Simulation summary

compound  space group  case  method  surface energy per unit area [J/m^2]  experimental value
(111) Ag surface  Fm-3m  -  r2SCAN+rVV10  1.19  Ag (Fm-3m): mean surface energy 1.14 J/m² (crystal-vapor)
Y2Ni12Sb7  P-6  (10-10) surface, no spin  DFT-r2SCAN  0.79  -
(001) orthorhombic BaZn2As2 surface  -  -  DFT-r2SCAN  0.65  -
BaTi2O5  Pnma  (111) surface  DFT-r2SCAN  0.85  -
osarsite (OsAsS)  P2_1/c  (001) facet  r2SCAN+rVV10  1.73  -
(001) Fe2Rh5Si surface  Pbam  -  DFT-r2SCAN  2.30  -
(110) Ca4Ir6O19 surface  I23  -  DFT-r2SCAN  1.10  -
(21-31) La2Pd6P3 surface  P-62m  -  DFT-PBEsol  1.37  -